monoclinic hafnium oxide, Ba–Nb complex (Ba_Hf–Nb_Hf), charge -2, spin 1/2, about C1 symmetry, nucleus: Ba with 7 O at 2.37 to 2.59 Å, part of the defect, 3.34 Å from the atom with the most spin
functional: hybrid DFT (HSE06)
remark: the isotropic part lacks core polarization
principal ¹³⁷Ba hyperfine value (smallest in size): -1.68 MHz
principal ¹³⁷Ba hyperfine value (middle in size): -2.67 MHz
principal ¹³⁷Ba hyperfine value (largest in size): -3.07 MHz